Simulation summary

At the DFT-r2SCAN level, SrScGa4 (P6/mmm) shows an elastic constant (C11) of 156 GPa, an elastic constant (C12) of 47.6 GPa, an elastic constant (C13) of 20.7 GPa, an elastic constant (C33) of 99.2 GPa and an elastic constant (C44) of 34.4 GPa.

At the r²SCAN+rVV10 level, Rb3AcSb2Se6 (C2/m) shows an energy of formation of -1.21 eV/atom.

At the DFT-r2SCAN level, La3Cu2Ga9 (Immm) shows a volume of 19.6 Å³/atom.

At the r²SCAN shifted to the HSE06 gap level, Ca2SnO4 (Pbam) shows an onset of direct absorption at 1 per μm of 4.68 eV, a theoretical onset above band gap of 0.18 eV, an onset of direct absorption at 10 per μm of 5.57 eV, a direct absorption at 589 nm of 0.00 per μm and an efficiency of an ideal solar cell 0.5 μm thick by direct absorption of 0.0 %.

At the DFT-r2SCAN level, Sc2Mg2Ag (I4/mmm) shows a resistivity times mean free path along worst axis of 23.8 ×10⁻¹⁶ Ω m².

According to r²SCAN+U+rVV10, CsCd2MnI8 (P-1) has a field gradient Vzz (Cs) of -6.58 ×10²¹ V/m², a field gradient's asymmetry (Cs) of 0.28, a quadrupole coupling size (Cs) of 0.546 MHz, a highest NQR line (Cs) of 0.116 MHz, a field gradient Vzz (Cd) of 11.0 ×10²¹ V/m² and a field gradient's asymmetry (Cd) of 0.51.

At the DFT-r2SCAN level, Cu3BSe4 (I-42m) shows a colour CIELAB (L*) of 43, a colour CIELAB (a*) of 44, a colour CIELAB (b*) of 11 and a colour CIELAB (C*) of 45.

According to r²SCAN+U, Sr2NpPuO6 (P21/c) has a mean Bader charge (Sr) of 1.61 e, a mean Bader charge (Np) of 2.47 e, a mean Bader charge (Pu) of 2.40 e and a mean Bader charge (O) of -1.35 e.